Calculations on Rh(CH2CHCH2)2(ads) → Rh(CH2CHCH2)(CH2CHCH)(ads) + H(ads) on the Rh(100) surface with harmonic transition-state theory on r2SCAN+rVV10//rev-vdW-DF2 (remark: the same calculation in rev-vdW-DF2 missed its lab check on barriers) yield a log10(k1/s⁻¹), forward step, T = 200 °C of 9.5, a log10(k1/s⁻¹), forward step, T = 300 °C of 10.2, a log10(k1/s⁻¹), forward step, T = 400 °C of 10.6 and a base-10 logarithm of the per-site reverse rate constant in s⁻¹ at 300 °C and unit coverages of 7.0. With rev-vdW-DF2 on r2SCAN+rVV10 geometries, we obtain for the reaction W-O + H2O → W-OH + H-O of one molecule with one W-O bond in a-WO3 (typical W–O site, d = 1.69 Å, attacked W coordinated by 5 O, leaving O coordinated by 1 W) (remark: not checked against measurements; a learned potential made the glass; its cells are open ones, with large voids; the search is unsure in glasses with a metal) a ΔE(free molecule + empty glass → pre-reaction complex) of -0.55 eV.